Q: What does r2SCAN meta-GGA give for the (1 1 0) Nb2Ir6B surface (Fm-3m)?
A: The surface energy per unit area is 2.54 J/m².

Q: What does r2SCAN meta-GGA give for the (2 0 1) IrGa3 surface (P4_2/n)?
A: The surface energy per unit area is 0.84 J/m².

Q: What does r²SCAN+rVV10 give for the (1 2 0) MgZnS2 surface (Pna2_1)?
A: The surface energy per unit area is 0.67 J/m².

Q: What does r2SCAN meta-GGA give for the (1 0 3) ThNi2Sn2 surface (P4/nmm) (ISPIN = 1)?
A: The surface energy per unit area is 1.27 J/m².

Q: What does r2SCAN meta-GGA give for the (1 1 0) Sm3InS6 surface (Cmc2_1)?
A: The surface energy per unit area is 0.59 J/m².

Task: estimate the RPBE result for the (0 0 1) RhPd2 surface (I4/mmm).
Answer: surface energy per unit area 1.25 J/m²

Q: What does r2SCAN meta-GGA give for the (1 1 1) Sc5Si6 surface (Cmmm)?
A: The surface energy per unit area is 1.19 J/m².

Q: What does r2SCAN meta-GGA give for the (1 3 0) Zr3AgN surface (Cmcm)?
A: The surface energy per unit area is 1.76 J/m².

Task: estimate the r2SCAN meta-GGA result for the (10-13) surface of Zr3Co (P-3m1).
Answer: surface energy per unit area 1.34 J/m²

Q: What does r2SCAN meta-GGA give for the (201) surface of Pd5Zn2As (Pbam)?
A: The surface energy per unit area is 1.19 J/m².

Q: What does r²SCAN+rVV10 give for the (0 0 1) La3Ga4Ge4 surface (Immm)?
A: The surface energy per unit area is 0.68 J/m².

Task: estimate the r2SCAN meta-GGA result for the (1 1 0) Ba3Ge5 surface (Cmcm).
Answer: surface energy per unit area 0.56 J/m²

Q: What does r2SCAN meta-GGA give for the (30-31) BaPt3Cu2 surface (P6/mmm)?
A: The surface energy per unit area is 1.45 J/m².

Q: What does r2SCAN meta-GGA give for the (11-22) LiTi2Ir3 surface (P-3m1)?
A: The surface energy per unit area is 2.78 J/m².

Q: What does r2SCAN meta-GGA give for the (0001) FeCo4Ga surface (P3m1)?
A: The surface energy per unit area is 2.13 J/m².

Task: estimate the r²SCAN+rVV10 result for the (0001) Sb4Te3Se3 surface (R3m).
Answer: surface energy per unit area 0.17 J/m²

Task: estimate the r2SCAN meta-GGA result for the (101) surface of BiAsS3 (Pnma).
Answer: surface energy per unit area 0.16 J/m²

Task: estimate the r2SCAN meta-GGA result for the (1 0 0) double perovskite Sr2ZnUO6 surface (remark: perhaps lowered by a distortion).
Answer: surface energy per unit area 0.90 J/m²

Q: What does r2SCAN meta-GGA give for the (1 0 3) CuBe2GaTe4 surface (I-4)?
A: The surface energy per unit area is 0.50 J/m².

Q: What does DFT (PBEsol) give for the (001) surface of ε1-Cu3Ge (Pmmn)?
A: The surface energy per unit area is 1.15 J/m².

Q: What does r²SCAN+rVV10 give for the (1 1 2) CaZnGa2Ge surface (I-4m2)?
A: The surface energy per unit area is 0.69 J/m².

Q: What does r²SCAN+rVV10 give for the (1 0 0) CuPtSbS2 surface (Pnma)?
A: The surface energy per unit area is 0.62 J/m².

Q: What does r2SCAN meta-GGA give for the (1 1 2) BaPtAuSn2 surface (P4/nmm)?
A: The surface energy per unit area is 0.74 J/m².

Task: estimate the r2SCAN meta-GGA result for the (1 0 -1) AgGe2SbTe4 surface (Pm).
Answer: surface energy per unit area 0.27 J/m²

Task: estimate the r2SCAN meta-GGA result for the (100) surface of Ta2Ir (P42/mnm).
Answer: surface energy per unit area 3.03 J/m²

Task: estimate the r2SCAN meta-GGA result for the (1 0 1) Ti5GaSb2 surface (I4/mcm).
Answer: surface energy per unit area 1.65 J/m²

Q: What does r2SCAN meta-GGA give for the (1 1 2) LaMg2Pd surface (Cmcm)?
A: The surface energy per unit area is 0.97 J/m².

Q: What does r²SCAN+rVV10 give for the (1 0 2) Ag2CuPTe4 surface (I-4)?
A: The surface energy per unit area is 0.42 J/m².

Task: estimate the r2SCAN meta-GGA result for a (0 1 0) slab of SrGa2O4 (strontium gallate) (P2_1).
Answer: surface energy per unit area 1.29 J/m²

Q: What does r2SCAN meta-GGA give for the (110) surface of MgHgS2 (I-42d)?
A: The surface energy per unit area is 0.45 J/m².

Task: estimate the r2SCAN meta-GGA result for the (01-15) surface of GaSnO2 (R-3m).
Answer: surface energy per unit area 0.52 J/m²

Q: What does r2SCAN meta-GGA give for the (110) surface of Sc2Mn3Ir (C2/m)?
A: The surface energy per unit area is 1.87 J/m².